First-principles data

[HSE06 (relaxed in HSE06)] an interstitial N2 molecule in amorphous In-Zn oxide (In:Zn = 5:1), at a site beside a void where it rests at charge 0 as an N2 molecule, with N bonded to In at 2.63 Å, and N bonded to In at 2.62 Å, Fermi level at the conduction band minimum, against N2 gas (remark: a learned potential made the glass; not checked against measurements; without dispersion; one site in one model): ΔE_f (charge 0) = 1.89 eV
[B2GP-PLYP-D3(BJ)//ωB97X-D3(BJ)] gas-phase dissociative ionization e⁻ + SiH3(nBu) → SiH3⁺ + nBu + 2 e⁻ (remark: not checked against measurements): minimum energy thermochemically required for the reaction at 0 K = 11.57 eV